hexagonal magnesium titanium nitride (MgTiN<sub>2</sub>) [P6<sub>3</sub>/mmc, No. 194] / r2SCAN+rVV10 / enthalpy of formation: -1.43 eV/atom
LiFeIr2 [Fm-3m] / r2SCAN meta-GGA / enthalpy of formation: -0.16 eV/atom
MgCdGe2N4 [Pc] / HSE06+D3 / enthalpy of formation: -0.40 eV/atom
hexagonal Th-Ni compound ThNi<sub>3</sub> [P6<sub>3</sub>/mmc, No. 194] / r2SCAN meta-GGA / enthalpy of formation: -0.31 eV/atom
trigonal ordered LiBa<sub>0.5</sub>Sr<sub>0.5</sub>Sb [P-3m1, No. 164] / r2SCANh / enthalpy of formation: -1.18 eV/atom
tetragonal Pd-In-Sn compound PdInSn [P4<sub>2</sub>/mmc, No. 131] / r2SCAN meta-GGA / enthalpy of formation: -0.43 eV/atom
hexagonal molybdenum platinum nitride (Mo<sub>2</sub>PtN) [P6<sub>3</sub>/mmc, No. 194] / r2SCAN meta-GGA / enthalpy of formation: -0.30 eV/atom
orthorhombic Be1 Ge1 Li2 S4 [Pmn2<sub>1</sub>, No. 31] / HSEsol / enthalpy of formation: -1.05 eV/atom
Aurivillius-phase SrBi2Ta2O9 [Cmc21] / r2SCAN meta-GGA / enthalpy of formation: -2.60 eV/atom
tetragonal Bi4 H1 Pb8 Te16 Tl4 [I4mm, No. 107], spin polarization neglected / r2SCAN meta-GGA / enthalpy of formation: -0.32 eV/atom
Sc3InB4Sb2 [P-3m1] / r2SCAN meta-GGA / enthalpy of formation: -0.62 eV/atom
hexagonal WSi<sub>2</sub>, spin polarization neglected / r2SCAN meta-GGA / enthalpy of formation: -0.24 eV/atom [experiment: WSi2 (C11 tetragonal, I4/mmm): formation enthalpy = -22 kcal/mol, or -0.318 eV/atom]
tetragonal Mg-Au compound MgAu<sub>2</sub> [I4/mmm, No. 139] / r2SCAN meta-GGA / enthalpy of formation: -0.47 eV/atom
BaCd26OS26 [Fm-3m] / r2SCANh / enthalpy of formation: -0.81 eV/atom
orthorhombic rubidium magnesium aluminum germanide (Rb<sub>2</sub>MgAlGe<sub>2</sub>) [Pccm, No. 49] / r2SCAN meta-GGA / enthalpy of formation: -0.23 eV/atom
rhombohedral ordered CdTe<sub>0.5</sub>S<sub>0.5</sub> [R3m, No. 160] / r2SCAN+rVV10 / enthalpy of formation: -0.60 eV/atom
triclinic In1 La7 Ni8 O32 [P1, No. 1] / r2SCAN+U / enthalpy of formation: -1.77 eV/atom
monoclinic Ge5 Ir1 Pd14 Te6 [Cm, No. 8] / r2SCAN meta-GGA / enthalpy of formation: -0.39 eV/atom
A15 Nb<sub>3</sub>In / r2SCAN meta-GGA / enthalpy of formation: -0.05 eV/atom
LiAc2I3 [I4/mmm] / r2SCAN meta-GGA / enthalpy of formation: -1.20 eV/atom
rhombohedral lead zinc palladium fluoride (PbZn<sub>6</sub>Pd<sub>7</sub>F<sub>42</sub>) [R-3, No. 148] / DFT (PBEsol) / enthalpy of formation: -1.67 eV/atom
orthorhombic niobium osmium antimonide (NbOsSb) [Pnma, No. 62] / r2SCAN meta-GGA / enthalpy of formation: 0.07 eV/atom
orthorhombic rubidium aluminum titanium oxide (RbAlTiO<sub>4</sub>) [Pna2<sub>1</sub>, No. 33] / r2SCAN+rVV10 / enthalpy of formation: -3.08 eV/atom
orthorhombic Mo-Ga compound MoGa<sub>2</sub> [Cmcm, No. 63] / HSE06 hybrid DFT / enthalpy of formation: -0.21 eV/atom
rhombohedral As1 Ge2 I1 Te3 [R-3m, No. 166] / r2SCAN+D4 / enthalpy of formation: -0.05 eV/atom
ZrIrP [Pnma] / r2SCAN meta-GGA / enthalpy of formation: -1.26 eV/atom
YScZrPbB3N [P-6m2] / DFT (PBEsol) / enthalpy of formation: -1.04 eV/atom
trigonal vanadium tungsten sulfide (V<sub>13</sub>WS<sub>26</sub>) [P-3, No. 147] / r2SCAN meta-GGA / enthalpy of formation: -1.03 eV/atom
tetragonal niobium bismuth telluride (Nb<sub>6</sub>BiTe) [P4mm, No. 99] / r2SCAN meta-GGA / enthalpy of formation: -0.14 eV/atom
monoclinic lithium silver iodide (Li<sub>2</sub>AgI<sub>3</sub>) [C2/m, No. 12] / r2SCAN+rVV10 / enthalpy of formation: -0.98 eV/atom
orthorhombic B4 C7 Re2 W7 [Pmm2, No. 25] / r2SCAN meta-GGA / enthalpy of formation: -0.24 eV/atom
tetragonal Ba1 Ge1 N1 Os1 Sc2 Th1 [P4/nmm, No. 129] / r2SCAN meta-GGA / enthalpy of formation: -0.94 eV/atom